compound  system  theory  remark  lowest phonon scattering resonance frequency (sharp or broad) from phase-shift analysis [THz]
zinc blende SiC  Na_C, q = +3, with off-site relaxation of the sodium atom  PBEsol (partly with r2SCAN force constants) + T-matrix  not checked against measurements; the defect's scattering is probably a little low; a charged defect's resonance can depend on the cell's size; from a small supercell, whose images affect the defect strongly; rough, as a distortion around the defect is nearly unstable  2.2